Calculated properties

Compound & Case & Theory & Remark & Arrhenius activation energy of the reaction from the adsorbed state (250 °C) [eV] & Log10 of the rate constant of the reaction from the adsorbed state in s⁻¹ (250 °C) & Log10 of the reverse rate constant in s⁻¹ (250 °C) & Log10 of the forward rate per site in s⁻¹, ignoring the reverse reaction (250 °C) \\
\hline
amorphous HfO$_2$ surface bearing 6.7 OH groups per nm² & reaction [C2H2N3]* + HfCp(NMe2)3 → NMe2* + [C2H2N3]Hf(C5H5)(NMe2)2* (HfCp(NMe2)3 = (cyclopentadienyl)tris(dimethylamido)hafnium) at a full inhibitor layer of 1,2,4-triazole (bound by triazole + OH* → C2H2N3* + H2O; 4.2 per nm²), in-plane cell area 1.19 nm², pressure of the gas 10 Pa & transition-state theory on rev-vdW-DF2//r2SCAN+rVV10 & not checked against measurements; an unconfirmed saddle; one patch of a glass that a learned potential made; with estimated vibrations & 2.05 & -6.6 & -2.1 & -19.7 \\